| Compound | Theory | Remark | Result |
|---|---|---|---|
| gas-phase reaction Ge(OiPr)2 → GeH(OiPr) + Me2CO | r2SCAN-D4//PBE0-D3(BJ) | not checked against measurements | molar enthalpy of reaction, Δ_rH_m, at 298 K 159.1 kJ/mol |
| gas-phase reaction Zr(MeCp)2Me(OMe) + HF → Zr(MeCp)MeF(OMe) + MeCpH | ωB97M-V//PBE0-D3(BJ) | not checked against measurements | molar enthalpy of reaction, Δ_rH_m, at 298 K -29.2 kJ/mol; reaction Gibbs free energy at 298 K and 1 bar -50 kJ/mol; reaction Gibbs free energy at 500 K and 1 bar -63 kJ/mol; reaction Gibbs free energy at 700 K and 1 bar -76 kJ/mol |